- 4H-silicon carbide [P63mc, hexagonal], silicon-site aluminum neighboring silicon-site aluminum (Al_Si–Al_Si), 4H polytype, charge -1, spin 1/2, on the hexagonal site of Si and the hexagonal site of Si, about Cs symmetry, nucleus: Al with 4 C at 1.96 to 2.01 Å, part of the defect, 2.0 Å from the atom with the most spin, mean of 2 alike: r2SCAN on HSE06 geometries quadrupole coupling constant CQ(²⁷Al) 7.05 MHz, Voronoi atomic spin population ρ 0.026 electrons
- a-Al2O3 on a-SiO2, O atom (bonded to 1 H at 0.99 Å and 2 Al at 1.82 to 1.83 Å; bonded to the added H; 4.6 Å into the amorphous Al2O3 from the interface) at an O vacancy with added 2 H (charge +2; 3.0 Å into the amorphous Al2O3 from the interface) in a stack: HSE (remark: one small model of the interface) ground-state O partial charge from intrinsic atomic orbitals -0.78 e
- (CH3)2NNH2* → CH3N(CH2)NH2* + H*, Ir(111), 2.5 Me-amd nm⁻² precoverage, 1.61 nm² cell, Me-amd: N,N'-dimethylacetamidinate: RPBE//rev-vdW-DF2 (remark: any barrier to entering the layer is left out) apparent activation energy relative to the gas-phase reactant 1.65 eV
- diamond-cubic germanium, platinum interstitial (Pt_i), charge state 0, 1×10²⁰ defects per cm³: r2SCAN + T-matrix and Boltzmann transport (remark: this method missed its lab check) kL (T = 300 K, boundary scattering length 20 nm) 6.23 W/(m K), kL (T = 300 K, boundary scattering length 100 nm) 10.9 W/(m K), kL (T = 300 K, boundary scattering length 1000 nm) 16.1 W/(m K)
- OH/H-terminated GaAs(110) (one OH on each surface Ga, one H on each surface As), band of the O-H stretch of weakly hydrogen-bonded OH bonded to Ga (one mode per cell) at the reacting site after the step O-H* + SiMe3(NMe2) → O-SiMe3* + HNMe2, in-plane cell area of 1.4 nm²: GGA-PBEsol (remark: not checked against measurements; the product may have lower forms) IR intensity per cell with the field normal to the surface 48 km/mol
- Ga7AlAs8 [F-43m], Cd on Al's site, an ordered alloy: DD-RSH-CAM (remark: spin-orbit coupling matters here, and is left out; may be too deep; this method missed its lab check) charge-state transition level (0/-1) referenced to the VBM 0.19 eV, charge-state transition level (0/-1) under the CBM 1.52 eV
- bare ruthenium (0001) substrate, band of the antisymmetric C-H stretch of CH3 bonded to Ga (4 modes per cell) at the reacting site after the step GaMe3 → GaMe2* + Me*, in-plane cell area of 1.0 nm²: r2SCAN+rVV10 (remark: the product may have lower forms) mean internuclear distance r of the bonds taking part in the stretch 1.093 Å, bond-projected interatomic force constant in Cartesian coordinates 30.4 eV/Å²
- hydroxylated α-cristobalite SiO2(101) (single silanols, 4.9 OH/nm²), reaction O-Si(OEt)3* + H2 → O-SiH(OEt)2* + EtOH (co-reactant's ligand exchange; following O-H* + Si(OEt)4 → O-Si(OEt)3* + EtOH; the grafted Si is bonded to one O of the surface), in-plane supercell area of 1.63 nm²: transition-state theory on HSE06-D3(BJ)//r2SCAN+rVV10 with a ωB97M-V cluster correction (remark: r2SCAN+rVV10 missed its lab check on barriers) log10 of the barrier-crossing rate in s⁻¹ per vacant site from the gas phase at 100 °C and 1 Torr -25.8, log10 of the barrier-crossing rate in s⁻¹ per vacant site from the gas phase at 200 °C and 1 Torr -19.6, log10 of the barrier-crossing rate in s⁻¹ per vacant site from the gas phase at 300 °C and 1 Torr -15.5, log10 of the barrier-crossing rate in s⁻¹ per vacant site from the gas phase at 400 °C and 1 Torr -12.6
- formation of SiH3(OH) and ZrCl(OH)(OSiH3)2 from HCl and Zr(OH)(OSiH3)3 in aqueous solution, solutes in molecular (undissociated) form, 1 M in pure water, implicit solvation only: LC-ωPBE-D3(BJ)/SMD//B3LYP-D4 (remark: checked against only a few measurements) free-energy change ΔG from reactants to products at 25 °C -16.1 kJ/mol
- amorphous Ga-Zn oxide (Ga:Zn = 2:1), O atom (bonded to 3 Ga and 1 Zn at 1.95 to 2.09 Å), defect-free, quenched sample 5: LAK on r2SCAN geometries (remark: such values missed their lab check; a learned potential made the glass) ¹⁷O QCC (C_Q) 1.79 MHz
- O_i defect in amorphous In-Ga-Zn oxide, cation ratio In:Ga:Zn = 1:1:2, where the defect of charge 0 is a peroxide species, each O coordinated to Ga and Zn, the first at 1.93 and 2.04 Å, the second at 1.89 and 1.97 Å, respectively: HISS (remark: a learned potential made the glass; not checked against measurements, and a related check on crystals missed; one site in one model; includes a lasting rearrangement of the glass) charge-state transition level (0/-2) under the CBM 1.81 eV, charge-state transition level (0/-2) referenced to the VBM 1.54 eV
- Ge-doped wurtzite ZnO with Ge on 2.08% of cation sites and charge-compensating vacancies on 2.08% of cation sites, no applied stress, one SQS realization with cell contents Zn46GeO48, uniformly poled (one domain): DFT-LDA (remark: not checked against measurements) C11 204 GPa, C12 126 GPa, C13 112 GPa, C33 222 GPa, C44 36 GPa
- amorphous As2Se3 network, reaction Se-Se + HCl → Se-Cl + H-Se of one molecule with one Se-Se bond, at one 2.35 Å bond picked for a low transition state and for a low product, with the attacked Se bonded to 1 Se and 1 As, and the leaving Se to 1 Se and 1 As at an angle of 92° to the bond: r2SCAN+rVV10 (remark: a learned potential made the glass) zero-point energy correction to the pre-reaction complex energy (relative to the free gas and the empty glass) 0.04 eV, ΔE_ZPE for the reaction (starting from the free gas and the empty glass) 0.04 eV
- interfacial Ge dangling bond (Si₂Ge back-bonds) at SiO2 on unstrained Si0.25Ge0.75(001), 0.9 Å into the Si0.25Ge0.75 from interface 1, total charge 0, reaction: Ge-H → H in one of that atom's back bonds: HSE06 + transition-state theory with a kT/h prefactor (remark: one path at one site in one model; the products have a lower arrangement; this method missed its lab check) decadic logarithm of the ZPVE-corrected rate constant of the reverse reaction in s⁻¹ at 125 °C 9.8, decadic logarithm of the ZPVE-corrected rate constant of the reverse reaction in s⁻¹ at 400 °C 11.3
- wurtzite zinc oxide, zinc-site rhenium (Re_Zn), charge +2, spin 3/2, about Cs symmetry, nucleus: Re with 5 O at 1.92 to 2.09 Å, part of the defect and with the most spin: PBEsol on HSE06 geometries (remark: transition-metal guests' couplings missed their lab check; another electronic state than HSE06's; the orbital term is left out, and may be large) anisotropic ¹⁸⁷Re hyperfine constant b (A∥ = a + 2b) -15.5 MHz
- bare CoSi2(111), ending in a Si-Co-Si trilayer, ordered monolayer of the thiol C8H18S (R-SH → RS* + ½ H2, R = octyl), 5.47 molecules per nm², 2 per cell: rev-vdW-DF2 (remark: this kind of calculation missed its lab check; such changes were mostly too negative) work-function modification Δϕ due to the coating -2.39 eV